Compound & Space group & Method & Result \\
\hline
Cs2UBr5Cl & I4mm & r2SCAN+U & average Cs Bader charge 0.88 e; average U Bader charge 2.27 e; average Br Bader charge -0.67 e; average Cl Bader charge -0.69 e \\
Pd$_{2}$CuZn & P4/mmm & r²SCAN & average Pd Bader charge -0.36 e; average Cu Bader charge 0.21 e; average Zn Bader charge 0.51 e \\
NaLuS$_{2}$ & R-3m & r²SCAN & average Na Bader charge 0.87 e; average Lu Bader charge 1.99 e; average S Bader charge -1.43 e \\
CsK$_{2}$ScI$_{6}$ & R3 & r2SCAN+rVV10 & average Cs Bader charge 0.82 e; average K Bader charge 0.84 e; average Sc Bader charge 1.84 e; average I Bader charge -0.72 e \\
ZnMnO2 & I-42d & r2SCAN+U & average Zn Bader charge 1.27 e; average Mn Bader charge 1.44 e; average O Bader charge -1.35 e \\
PdAlPaO6 & P312 & r²SCAN & average Pd Bader charge 1.54 e; average Al Bader charge 2.59 e; average Pa Bader charge 3.07 e; average O Bader charge -1.20 e \\
V$_{2}$FePt$_{3}$ & Cmmm & r²SCAN & average V Bader charge 1.18 e; average Fe Bader charge 0.59 e; average Pt Bader charge -0.98 e \\
ZrNi$_{5}$Zn$_{7}$ & Imm2 & r²SCAN & average Zr Bader charge 1.62 e; average Ni Bader charge -0.40 e; average Zn Bader charge 0.06 e \\
CaCoRuO6 & P312 & r2SCAN+U & average Ca Bader charge 1.68 e; average Co Bader charge 1.59 e; average Ru Bader charge 2.33 e; average O Bader charge -0.93 e \\
Nb$_{6}$RhPd & I4/mmm & r²SCAN & average Nb Bader charge 0.41 e; average Rh Bader charge -1.31 e; average Pd Bader charge -1.13 e \\
Co$_{8}$Ir & I4/mmm & r²SCAN & average Co Bader charge 0.10 e; average Ir Bader charge -0.84 e \\
Y$_{4}$Sc$_{3}$S$_{8}$ & C2/m & r²SCAN & average Y Bader charge 1.83 e; average Sc Bader charge 1.67 e; average S Bader charge -1.54 e \\
MgV8(PO4)12 & P1 & r2SCAN+U & average Mg Bader charge 1.77 e; average V Bader charge 2.39 e; average P Bader charge 3.91 e; average O Bader charge -1.41 e \\
YCo$_{2}$Ga$_{3}$ & Cmcm & r²SCAN & average Y Bader charge 1.64 e; average Co Bader charge -0.52 e; average Ga Bader charge -0.20 e \\
Tl$_{2}$HgSnCl$_{4}$ & C2/m & r2SCAN+rVV10 & average Tl Bader charge 0.71 e; average Hg Bader charge 0.04 e; average Sn Bader charge 1.34 e; average Cl Bader charge -0.70 e \\
Mn$_{2}$GaCrO$_{6}$ & P1 & r2SCAN+U & average Mn Bader charge 1.83 e; average Ga Bader charge 1.99 e; average Cr Bader charge 1.88 e; average O Bader charge -1.26 e \\
LaAuZn$_{2}$ & Amm2 & r²SCAN & average La Bader charge 1.48 e; average Au Bader charge -1.05 e; average Zn Bader charge -0.22 e \\
Sr$_{2}$SnIrO$_{6}$ & P2$_{1}$/c & r²SCAN & average Sr Bader charge 1.62 e; average Sn Bader charge 2.56 e; average Ir Bader charge 1.78 e; average O Bader charge -1.26 e \\
Zr$_{2}$Ni$_{4}$GaSb & P-3m1 & r²SCAN & average Zr Bader charge 1.65 e; average Ni Bader charge -0.74 e; average Ga Bader charge 0.00 e; average Sb Bader charge -0.31 e \\
Am$_{2}$ON & R-3m & r²SCAN & average Am Bader charge 1.54 e; average O Bader charge -1.38 e; average N Bader charge -1.70 e \\
C$_{14}$H$_{8}$N$_{2}$O$_{2}$ & P2$_{1}$/c & r2SCAN+rVV10 & average C Bader charge 0.29 e; average H Bader charge 0.08 e; average O Bader charge -1.13 e; average N Bader charge -1.22 e \\
CoFeAlO$_{4}$ & P4$_{1}$22 & r2SCAN+U & average Co Bader charge 1.37 e; average Fe Bader charge 1.91 e; average Al Bader charge 2.58 e; average O Bader charge -1.47 e \\
VWCoIr & Pmmm & r²SCAN & average V Bader charge 1.10 e; average W Bader charge 0.51 e; average Co Bader charge -0.24 e; average Ir Bader charge -1.37 e \\
C13H18O3 & P21 & r2SCAN+rVV10 & average C Bader charge 0.17 e; average H Bader charge 0.07 e; average O Bader charge -1.15 e \\